First-principles data

crystal; case; method; remark; shortest bond from adsorbate O to surface Rh [Å]; longest O-C bond length within the adsorbate [Å]; C-H bond length within the adsorbate [Å]; O-H bond length within the adsorbate [Å]
HCOOH adsorbed on Rh(211) precovered with 1.7 hfac per nm²; 1.78 nm² cell, hfac: hexafluoroacetylacetonate; rev-vdW-DF2; the search may have missed a lower arrangement of the layer; 2.12; 1.30; 1.10; 1.01